Calculated properties

formula & symmetry & system & functional & remark & result \\
\hline
Na₂PtI₆ & R-3 & [11-20] axis strained uniaxially by +3% & r2SCAN+D3(BJ) & without LO-TO splitting & highest phonon wavenumber at q = 0 (without LO–TO splitting) 177 1/cm \\
Sn3STe5 & P3m1 & - & vdW-DF & - & average volume per atom 33 Å^3/atom \\